Computed values

formula	space group	case	theory	remark	result
neutral La atom interacting with a neutral Pt atom in vacuum	-	lowest state found, referenced to the free atoms	scalar-relativistic PBE0	not checked against measurements	interaction energy (0.4 Å apart) 9159.4 eV; interaction energy (0.45 Å apart) 6396.9 eV; interaction energy (0.5 Å apart) 4617.2 eV; interaction energy (0.6 Å apart) 2548.2 eV; interaction energy (0.7 Å apart) 1458.9 eV; interaction energy (0.8 Å apart) 874.2 eV
a shorted capacitor of wurtzite Al0.75Sc0.25N (0001) between Si-ended NiSi2(111) electrodes	-	8 cation planes thick, ordered alloy with zigzag chains of the rarer cation, fluorite-type NiSi2 strained to fit the film, abrupt single-domain model, planes counted from the interface that the polarization points away from	r2SCAN+rVV10	not checked against measurements	out-of-plane polar cation-anion offset in cation plane 1 0.52 Å; out-of-plane polar cation-anion offset in cation plane 2 0.54 Å; out-of-plane polar cation-anion offset in cation plane 3 0.54 Å; out-of-plane polar cation-anion offset in cation plane 4 0.55 Å; out-of-plane polar cation-anion offset in cation plane 5 0.54 Å; out-of-plane polar cation-anion offset in cation plane 6 0.54 Å
Al(CH3)F* dissociation into AlF* and CH3* on the Al/Rh-terminated RhAl(110) surface	-	-	RPBE//rev-vdW-DF2	this method puts whole depositions too far uphill	reaction energy (each species adsorbed separately) 0.32 eV
PbS	Fm-3m	cation-centered coherent twin boundary (CTB) on (111)	LDA on r2SCAN geometries	not checked against measurements	fault energy 192 mJ/m²
gaseous GeCl2(NEt2)	-	name: dichloro(diethylamido)germanium	ωB97X-D3(BJ)	-	zero-point energy 3.886 eV
GaN(10-10) surface with one NH2 bonded to each topmost Ga atom and one H to each topmost N atom	-	reaction N-GaMe2* + NH2 → N-GaMe(CH2)* + NH3 (hydrogen abstraction by a radical; following N-H* + GaMe3 → N-GaMe2* + CH4; the grafted Ga is bonded to one N and one NH2 of the surface), simulation cell of area 0.99 nm²	transition-state theory on HSE06-D3(BJ)//r2SCAN+rVV10	not checked against measurements	log10 of the rate of crossing the barrier in s⁻¹ (from the gas at 1 Torr, per free site, 100 °C) 2.5; log10 of the rate of crossing the barrier in s⁻¹ (from the gas at 1 Torr, per free site, 200 °C) 2.5; log10 of the rate of crossing the barrier in s⁻¹ (from the gas at 1 Torr, per free site, 300 °C) 2.6; log10 of the rate of crossing the barrier in s⁻¹ (from the gas at 1 Torr, per free site, 400 °C) 2.6; log10 of the rate constant of crossing the barrier in s⁻¹ (from the adsorbed state, 100 °C) 8.3; log10 of the rate constant of crossing the barrier in s⁻¹ (from the adsorbed state, 200 °C) 8.7
amorphous Ta3N5 (a-Ta3N5)	-	-	r2SCAN on r2SCAN+rVV10 cells	a learned potential made the glass	static dielectric constant 42.15; electronic dielectric constant 8.98
bare W(110)	-	reaction SiH2(NEt2)2 → SiH(NEt2)2* + H* (SiH2(NEt2)2 = bis(diethylamino)silane) at a full inhibitor layer of butanethiol (bound by BuSH → C4H9* + S* + ½ H2; 2.7 per nm²), 1.48 nm² cell, gas at 10 Pa	transition-state theory on optB88-vdW//r2SCAN+rVV10	not checked against measurements; assumes that the H is carried off; from a constrained structure, not a true saddle; the inhibitors move aside, over an unknown barrier; the top may be a constrained point on the way into the layer; with estimated vibrations	log10 of the net rate per site in s⁻¹, ignoring competing reactions (150 °C) -3.7; log10 of the net rate per site in s⁻¹, ignoring competing reactions (250 °C) -3.6; log10 of the net rate per site in s⁻¹, ignoring competing reactions (350 °C) -3.4
amorphous SiO2 with 4.1 OH per nm²	-	Hf(NO3)4 adsorbed on a full inhibitor layer of bis(dimethylamino)dimethylsilane (bound by SiMe2(NMe2)2 + H* → SiC4H12N* + C2H7N; 2.1 per nm²), less one molecule per cell,, 1.45 nm² cell, gas at 10 Pa	transition-state theory on optB88-vdW//r2SCAN+rVV10	not checked against measurements; one patch of a glass that a learned potential made; the reference layer relaxed to a lower form; the slab has a lower form; with estimated vibrations	log10 of the equilibrium fractional coverage by the intact molecule, ignoring reactions (250 °C) -4.1
tBuOH adsorbed on bare Rh(111)	-	molecularly adsorbed at 1.01 per nm²	r2SCAN+rVV10	this method missed its lab check	adsorption energy (negative if bound) -1.05 eV
loss of one H atom from adsorbed Ti(NH2)Br4 to the N/Ti-terminated TiN(100) surface, leaving Ti(NH)Br4* and H*	-	-	optB88-vdW//rev-vdW-DF2	the same calculation in rev-vdW-DF2 missed its lab check	activation barrier from the adsorbed reactant 1.32 eV
Al3Ni5	Cmmm	Al–vacancy pair on the Ni sublattice, with b the longer of the a and b axes	DFT (r2SCAN)	this method missed its lab check on diffusion in compounds; a lower path may exist	migration barrier (along a) 2.36 eV; activation energy of diffusion, formation plus migration (along a, stoichiometric crystal at 300 °C) 3.80 eV; migration barrier counted from the lowest metastable state on its path (along a) 2.22 eV; migration barrier (along b) 2.36 eV; activation energy of diffusion, formation plus migration (along b, stoichiometric crystal at 300 °C) 3.80 eV; migration barrier counted from the lowest metastable state on its path (along b) 2.22 eV
CH2OH* → CHOH* + H* on Ru/Si-terminated RuSi(110) with the CsCl structure	-	-	rev-vdW-DF2	-	C-H distance in the transition state (breaking bond) 1.61 Å; magnitude of the transition state's imaginary frequency (rigid slab) 722 cm-1; net Bader charge on the adsorbate in the transition state -0.16 e; zero-point correction to the forward barrier -0.15 eV
gas-phase reaction SiH(NMe2)3 + H2O → Si(NMe2)3(OH) + H2	-	-	PBE0-D3(BJ)	not checked against measurements; the barrier from the reactants' complex may be much higher	activation enthalpy at 298 K (one step, from separated reactants) 134.9 kJ/mol; activation entropy at 298 K and 1 bar (one step, from separated reactants) -165 J/(mol K)
amorphous Ga-Zn oxide (Ga:Zn = 2:1)	-	Ga atom (neighbours O at 1.83, 1.88 and 1.90 Å; H at 1.84 Å; nearest metal Ga at 2.75 Å; 1.64 Å from the defect) at an O vacancy holding one H (charge 0; as H on metal; the missing O was bonded to 3 Ga; nearest metals Ga at 1.6 Å, Ga at 1.9 Å, Ga at 2.1 Å, Ga at 3.6 Å and Ga at 3.6 Å)	DFT (r2SCAN)	not checked against measurements; a learned potential made the glass; this method's Ga and In couplings were 30 to 70% too small in two measured radicals; the isotropic part lacks core polarization; this form is never the stable one in HSE06	isotropic ⁶⁹Ga hyperfine coupling 1008 MHz; principal ⁶⁹Ga hyperfine value (smallest in size) 968 MHz; principal ⁶⁹Ga hyperfine value (middle in size) 972 MHz; principal ⁶⁹Ga hyperfine value (largest in size) 1085 MHz
4-atom Ti cluster on a free-standing MoS2 monolayer with 1/16 of the top-layer S atoms removed	-	lowest-energy isomer identified, without surface reaction	DFT (PBEsol)	the same calculation in r2SCAN+rVV10 missed its lab check; rests on an intact structure that is metastable against reacting with the surface; the flat form isn't level	energy per atom relative to the bulk metal 1.01 eV; binding energy per atom against free atoms (positive if bound) 4.82 eV
Al	Fm-3m	H interstitial defect, ground-state configuration along the migration path	RPBE	a rival form or path lies close; the same calculation in PBEsol missed its lab check	relaxation volume 4.5 Å³
the gas-phase dissociative ionization e⁻ + Mo(CO)4(CNMe) → Mo(CO)3(CNMe) + CO⁺ + 2 e⁻	-	CNMe: methyl isocyanide	B2GP-PLYP-D3(BJ)//ωB97X-D3(BJ)	not checked against measurements	thermochemical threshold energy at 0 K 15.70 eV
SiO2 on 4H-SiC(0001) and (000-1)	-	Si atom (bonded to 4 C at 1.84 to 1.87 Å; bonded to the added C; 3.5 Å into the 4H-SiC from the interface at the C face (000-1) of 4H-SiC) at interstitial C (charge +2; 5.3 Å into the 4H-SiC from the interface at the C face (000-1) of 4H-SiC) in a stack	hybrid DFT (HSE06)	one small model of the interface	intrinsic-atomic-orbital (IAO) charge of Si (ground state) 1.08 e
reaction Ru(chd)(CO)2* → Ru(chd)(CO)* + CO* on Ru(0001)	-	chd: 1,3-cyclohexadiene	r2SCAN+rVV10//rev-vdW-DF2	this method puts whole depositions too far uphill	reaction energy (each species adsorbed separately) -0.19 eV
amorphous mixed oxide of indium, gallium and zinc in the atomic proportions 1:3:6	-	O vacancy (charge +1; the missing O was bonded to 3 In and 1 Zn; nearest metals In at 2.3 Å, Zn at 2.5 Å, In at 2.5 Å, In at 2.6 Å and In at 3.0 Å)	HSE06 on r2SCAN geometries	not checked against measurements; a learned potential made the glass; it may ionize in a larger cell; this form is never the stable one in HSE06	standard deviation of the whole ESR pattern from In, Ga and H hyperfine splittings 347.9 mT; standard deviation of the whole ESR pattern from In, Ga and H hyperfine splittings (without the nucleus that adds most) 46.7 mT; participation ratio of the spin (as a share of a cell of about 150 atoms) 0.057
loss of one H atom from adsorbed CH3CH(CH2)CH3 to the Al/Ir-terminated IrAl(110) surface, leaving CH3CH(CH2)CH2* and H*	-	-	RPBE//rev-vdW-DF2	not checked against measurements	reaction energy (each species adsorbed separately) -0.10 eV
freestanding (100)-oriented antipolar Pbca HfO2 thin film with a thickness of 6 cation layers	-	indices for (a, b, c) = (10.0, 5.2, 5.0) Å, 1 HF(ads) per 26 Å² on each side	HSE06 on r2SCAN+rVV10 geometries	not checked against measurements; sensitive to the arrangement of H	magnitude of the difference between its faces' vacuum levels 0.00 eV; change in ionisation energy from the bare film (from the bulk band edge, mean of both faces) 0.49 eV
loss of one H atom from adsorbed SiH2Cl2 to the surface, forming SiHCl2* and H*, on Si-terminated TiSi2 (C54) (111)	-	-	harmonic transition-state theory on RPBE//rev-vdW-DF2	no saddle, as the path falls straight to the products; the reactant is unbound in this method, so this means little	log10 of the forward rate constant in s⁻¹ (200 °C) 13.0; log10 of the forward rate constant in s⁻¹ (300 °C) 13.1; log10 of the forward rate constant in s⁻¹ (400 °C) 13.1
homogeneous gas-phase silylation step NbBr5 + Si2H6 → Nb(SiH3)Br4 + SiH3Br	-	-	r2SCAN-D4//ωB97X-D3(BJ)	not checked against measurements	reaction enthalpy at 298 K 19.7 kJ/mol
MoBr3 adsorbed on Mo/Si-terminated tetragonal MoSi2(110)	-	-	RPBE//rev-vdW-DF2	the same calculation in rev-vdW-DF2 missed its lab check	adsorption energy (negative if bound) -3.36 eV; formation energy (against Mo(s), HBr(g) and H2(g)) -3.01 eV
the aqueous cleavage of the Si-F bond of Si(OH)F2-F by water (helped by HF)	-	3 further explicit waters, etchant at 1 mol/L, associative path	r2SCAN-D4/SMD//B3LYP-D4	this method missed its lab check; in ωB97M-V/SMD it lies below a neighboring minimum, so is no barrier from that side	Gibbs energy of the first transition state relative to the separated reactants (Si-O forms, 25 °C) 27.2 kJ/mol; Gibbs energy of the second transition state relative to the separated reactants (H transfer, 25 °C) 3.0 kJ/mol
COOH* dissociation into CO* and OH* on the Al/Ni-terminated NiAl(110) surface	-	-	RPBE//rev-vdW-DF2	not checked against measurements	reaction energy (each species adsorbed separately) -0.62 eV
Si2N2O	Cmc2_1	N vacancy defect, total magnetization (μB): 1 for q = 0, 0 for q = -1	r2SCAN + one-dimensional multiphonon theory with HSE06 coupling	the same atoms are lower as another defect; other routes probably dominate; such values missed their lab check badly, and real capture can be far faster	direct multiphonon capture cross-section at 300 K (hole capture at charge -1) 5.7e-19 cm²
Ge-N bond-breaking reaction in wet etching of an oxidized germanium nitride surface (modeled as the cluster Ge(OH)3-NHGe(OH)3) by aqueous OH⁻	-	explicit solvation by 3 further H2O, 1 mol dm⁻³ etchant, by an associative mechanism	r2SCAN-D4/SMD//B3LYP-D4	this method missed its lab check	Gibbs energy barrier at 25 °C (largest rise from the reactants or any minimum reached first) 17.7 kJ/mol; log10 of the Eyring rate per bond in s⁻¹ (25 °C, 1 mol/L of etchant) 9.7
a-InGaZnO4 with surface OH (rearranged structure) after OH → Cl exchange at 5.2 sites/nm²	-	removal of one surface atom as GaCl3(g), cell area 1.16 nm²	HSE06//r2SCAN+rVV10	not checked against measurements; a rebuilt layer, which a real surface needn't reach; an upper bound; one patch of a glass that a learned potential made	removal energy (at the easiest site found, with any ligands taken from the surface) 4.13 eV
gaseous CoOF2	-	name: difluorooxocobalt	CCSD(T)//ωB97X-D3(BJ)	not checked against measurements	vertical ionization energy 12.47 eV; vertical electron affinity 3.28 eV; adiabatic electron affinity 4.16 eV; anion vertical detachment energy 4.88 eV